Calculated properties

Within DFT (LDA), Al$_{3}$B$_{4}$P$_{5}$As$_{2}$ (Imm2) is found to have a calculated bandgap of 0.0 eV. ordered Cd$_{0.6}$Hg$_{0.4}$S$_{0.2}$Se$_{0.8}$ (R3m) was studied in DFT-HSE06, where its calculated bandgap equals 0.6 eV. Within DFT-HSE06, CdPb$_{4}$Te$_{5}$ (I4/mmm) is found to have a calculated bandgap of 0.7 eV. Within HSE06+D3, C6H6BIO2 (P-1) (at 0.5 GPa) is found to have a calculated bandgap of 4.4 eV. CoNi (Pmma) (at 5 GPa) was studied in PBEsol+SOC, where its calculated bandgap equals 0.0 eV. When unstrained SiO2 (α-quartz, P3121) is measured, the band gap is 8.9 eV. coesite (SiO2) (C2/c) (+1.6% biaxial strain in the (010) plane, other dimensions held) was studied in DSH, where its calculated bandgap equals 10.0 eV. Within HSE12, C$_{4}$H$_{20}$Cl$_{6}$Ir$_{2}$O$_{6}$ (P$\bar{1}$) (-3% uniaxial strain along [100]) is found to have a calculated bandgap of 4.2 eV. Within DFT-HSE06, SbTeSe$_{3}$ (P2$_{1}$/m) (at 4.5 GPa) is found to have a calculated bandgap of 0.0 eV. In the lab, unstrained Cu (Fm-3m) shows a band gap of 0 eV (a metal, no gap). Within sX-LDA, hcp Cu (+4.5% biaxial strain in the (0001) plane) is found to have a calculated bandgap of 0.0 eV. Within vdW-DF2, Cu2HgSnTe4 (I-42m) is found to have a calculated bandgap of 0.0 eV. Mg$_{3}$SSe$_{2}$ (Immm) was studied in WC, where its calculated bandgap equals 2.0 eV. LiCoC4O4 (I-4m2) was studied in DFT-HSE06, where its calculated bandgap equals 4.5 eV.